Calculated properties

Formula; Symmetry; Theory; Remark; Result
trigonal ScAl2F9; No. 164; DFT-PBEsol; -; "⟨ε_∞⟩ 2.050; orientationally averaged refractive index in the long-wavelength limit 1.432; optical birefringence (extraordinary minus ordinary) 0.005"
hexagonal Sr2Zn2Sb2O; No. 194; DFT-PBEsol; doubtful: two programs disagree under PBEsol; "⟨ε_∞⟩ 11.74; orientationally averaged refractive index in the long-wavelength limit 3.427"